* Fe4Ru8GaSi3 (R-3m): r2SCAN (remark: metallic, and in good metals electrons carry most of the heat) K/μ 1.96, P-wave velocity VP 6.74 km s⁻¹, transverse speed of sound 3.72 km s⁻¹, mean acoustic wave velocity 4.14 km s⁻¹, characteristic Debye temperature Θ 527 K, κL,min 1.4 W/(m·K)